ordered GaP<sub>0.75</sub>Sb<sub>0.25</sub> (R3m) / r2SCAN meta-GGA / ΔH<sub>f</sub>: -0.4 eV/atom
ordered Na<sub>0.25</sub>Li<sub>0.75</sub>H (Pmmm), +0.75% (100) biaxial strain / DFT (PBE) (remark: without LO-TO splitting) / maximum zone-center phonon frequency (no LO-TO splitting): 1104 cm⁻¹
MgYAuIn (F-43m) / PET-OMat-S (machine-learned potential) / ΔH<sub>f</sub>: -0.6 eV/atom
TiV4Si3 (I4/mcm), +2.4% biaxial strain in the (001) plane, other dimensions held / DFT (PBE) (remark: doubtful: the average over energy may be far from the value at the Fermi level itself, and can even change the other way) / density of states within about 0.4 eV of the Fermi energy: 0.876 states/eV per atom